DFT results

amorphous HfSiO4, reaction Hf-O + CH3OH → Hf-OCH3 + H-O of one molecule with one Hf-O bond, lowest found in a search over such bonds | rev-vdW-DF2 on r²SCAN+rVV10 geometries (remark: barely checked against measurements; a learned potential made the glass; probably about 0.2 eV too low, to judge by coupled cluster on molecules; the search is unsure in glasses with a metal) | ETS (vs. free gas + empty glass) -0.35 eV